Calculated properties

## baddeleyite (ZrO2), Cl-Sc pair (Cl_{O}–Sc_{Zr}), charge -1, spin 1/2, on the O site with 3 Zr at a mean 2.09 Å, about C1 symmetry, nucleus: Zr with 7 O at 2.05 to 2.30 Å, 3.29 Å from the atom with the most spin
DD-PBE0 on HSE06 geometries results
remark: not checked against measurements
quadrupole interaction constant eQV_zz/h for zirconium-91: -21.1 MHz

## HfZrO4 (Pc), Si-W pair (Si_{Hf}–W_{Hf}), polar orthorhombic phase, Hf and Zr in alternate (001) planes, charge -1, spin 3/2, about C1 symmetry, nucleus: Zr with 7 O at 2.06 to 2.30 Å, 3.34 Å from the atom with the most spin
HSE06 results
remark: not checked against measurements
quadrupole interaction constant eQV_zz/h for zirconium-91: 29.5 MHz
asymmetry parameter η: 0.61

## bixbyite Y2O3, Hf-Zr pair (Hf_{Y}–Zr_{Y}), charge +1, spin 1/2, on the Y site with 6 O at a mean 2.28 Å and the Y site with 6 O at a mean 2.28 Å, about C1 symmetry, nucleus: Zr with 6 O at 2.11 to 2.26 Å, part of the defect and with the most spin
r²SCAN on HSE06 geometries results
remark: not checked against measurements
quadrupole interaction constant eQV_zz/h for zirconium-91: -27.4 MHz